First-principles data

crystal  case  theory  remark  result
the reaction Ru(C2H5)Cp(CO)2* → Ru(C2H5)Cp(CO)* + CO* on Ru(0001) precovered with 3.1 C2H5 per nm²  1.59 nm² cell  rev-vdW-DF2  this method missed its lab check on clean surfaces' barriers; the barrier may be too high, as the path starts above the reactants' lowest state  activation barrier relative to the adsorbed reactant 0.57 eV; TS energy vs. gas-phase reactant -2.16 eV; change in transition-state energy from the clean surface, with both energies relative to the gas 0.52 eV
polar orthorhombic (Pca21) HfO2 with Dy on 12.5% of the cation sites and compensating vacancies on 3.12% of the O sites  stress-free, one quasi-random Hf28Dy4O62 cell  DFT (PBEsol)  not checked against measurements  VRH bulk modulus 202 GPa; modulus of rigidity (Hill average) 86 GPa
gaseous Ta(SH)2  name: bis(sulfanyl)tantalum  B2GP-PLYP-D3(BJ)//ωB97X-D3(BJ)  not checked against measurements; a ground state's spin is unsure; spin-contaminated  VIE 7.37 eV; adiabatic IP (cation undergoes rearrangement) 5.84 eV; vertical electron affinity (VEA) 1.18 eV; electron affinity E(optimized neutral) − E(optimized anion) 1.32 eV
a-SiO2 (4.1 OH/nm²)  gain peak (mostly the antisymmetric Si-O stretch of O bonded to two Si) in the infrared difference spectrum (after less before, reacting groups only, field normal to the surface, 20 cm-1 line width) of the step O-H* + SiMe3Cl → O-SiMe2Cl* + CH4, 1.5 nm² supercell  r2SCAN+rVV10  not checked against measurements; one small patch, and a learned potential made the glass; the product may have lower forms  height-matched single-line IR intensity gained per simulation cell 220 km/mol
HfI4-adsorbed hydroxylated m-HfO2 (-111) surface, 2.3 bridging and 2.3 terminal OH groups/nm²  coverage 0.76 × 10¹⁴ cm⁻², molecular state  r2SCAN+rVV10  at best metastable, as a reacted form is lower in r2SCAN+rVV10; a bond of the surface opens  shortest bond from adsorbate I to surface Hf 3.10 Å; shortest bond from adsorbate Hf to surface O 1.89 Å; largest Hf-I bond length change, adsorbed minus free molecule 0.234 Å
Mg and Ti co-doped wurtzite AlN (16.7% and 16.7% of cation sites, respectively)  (0001)-oriented film at 0% biaxial strain, single Al32Mg8Ti8N48 special quasirandom structure  DFT (PBEsol)  not checked against measurements  basal-plane static dielectric constant at fixed strain 9.97; clamped static relative permittivity along the c axis 12.60
dissociation step *CCHCHCCCHCC → *CCHCHCCCHC + *C on the (211) facet of Ir  -  rev-vdW-DF2  this method missed its lab check  activation barrier relative to the adsorbed reactant 1.37 eV
gas-phase dissociation CHCl=CHCl⁻ (much stretched) → CHClCCl + H⁻  parent molecule: (Z)-1,2-dichloroethylene  ωB97M-V//ωB97X-D3(BJ)  not checked against measurements  energy change on dissociation at 0 K 3.96 eV
low-density amorphous InGaZnO4 (5.53 g/cm³)  O atom (bonded to 2 In, 1 Ga and 1 Zn; 3.92 Å from the defect) at interstitial H (charge +1; as a hydroxyl; nearest metals Zn at 2.5 Å, In at 2.6 Å, In at 2.6 Å, In at 2.7 Å and Ga at 2.9 Å)  LAK on r2SCAN geometries  such values missed their lab check; a learned potential made the glass  ¹⁷O quadrupole coupling constant (C_Q) -3.08 MHz
C on Si's site near the interface of SiO2 on the polar faces of 4H-SiC  3.8 Å into the 4H-SiC from interface 2, the C face, (000-1), of 4H-SiC against SiO2, at a site bonded to 4 C, Fermi level at the VBM of 4H-SiC, against graphite and Si  r2SCAN meta-GGA  one site in one model; not checked against measurements  defect formation energy in charge state 0 3.97 eV
Mo(OH)* on Si-terminated t-MoSi2(112)  -  optB88-vdW//rev-vdW-DF2  the same calculation in rev-vdW-DF2 missed its lab check  formation energy (reference species: Mo(s), H2O(g), H2(g)) -0.86 eV
interstitially incorporated Ru in amorphous HfSiO4  q = -1 e, Fermi level in mid-gap, arithmetic mean over the global-minimum sites of the cells  PBEsol on r2SCAN geometries  not checked against measurements; a learned potential made the glass  formation energy with μ_Ru = E(bulk Ru) 4.77 eV; insertion energy relative to an isolated Ru atom -2.99 eV